Calculated properties

With DFT (PBEsol), we obtain for Sc₂Ta₂Al₃ [P6/mmm] (+0.5% (0001) biaxial strain) a volume of 18 Å³/atom.